Computed values

At the SevenNet-0 (machine-learned potential) level, Ni2BrCl3 (P1) (P1 order with 36% unlike pairs) (remark: doubtful: it includes the strain energy of another functional's geometry) shows a relative energy taking the P1 atomic ordering with 50% unlike-species pairs as zero of 0.789 meV atom⁻¹.